- zinc-blende CdTe (F-43m), Ag on Cd's site next to Na on Cd's site, charge 0, Cs symmetry: RPBE at r²SCAN's lattice ⟨d(Na–Te)⟩ (defect Na, 3 neighbors, 64-site cell, 1 k-point) 3.120 Å